Simulation summary

compound & space group & case & method & result \\
\hline
AuCuSb & Pmm2 & -0.5% biaxial strain in the (001) plane & GGA-PBEsol & largest Au–ligand distance in the first coordination shell 2.956 Å; ε$_{zz}$ (z normal to the (001) plane) 0.689 % \\
AuMn$_3$Zn$_2$ & Cmmm & - & GGA-PBEsol & largest Au–ligand distance in the first coordination shell 2.734 Å \\